According to PBEsol, ordered LiI₀.₅Cl₀.₅ [#123] has a mass density of 3.396 g/cm3, a mean nearest-neighbor separation of 2.754 angstrom, an average distance between Cl and its 6 nearest neighbours of 2.783 angstrom and an average distance between I and its 6 nearest neighbours of 2.783 angstrom.